Computed values

bare tetragonal SrTiO3(001), TiO2-ended, ordered monolayer of the carboxylic acid C11H5F17O2 (R-COOH → RCOO* + H*, R = 1H,1H,2H,2H-perfluorodecyl, H* on a surface anion), packing density 1.65 molecules/nm², 1 per supercell by rev-vdW-DF2 → number of gauche defects in the chains 1 per cell, mean molecule–substrate bond count 3 per molecule, average O–Ti bond length (molecule–surface) 2.07 Å, bond distance between the adsorbate F and the surface Ti 2.59 Å
bare Au(111), ordered monolayer of the carboxylic acid C12H22O2 (R-COOH → RCOO* + ½ H2, R = undec-10-enyl), 4.58 molecules per nm², 1 per cell by rev-vdW-DF2 (remark: without the herringbone reconstruction) → number of gauche defects in the chains 0 per cell, mean molecule–substrate bond count 2 per molecule, average O–Au bond length (molecule–surface) 2.24 Å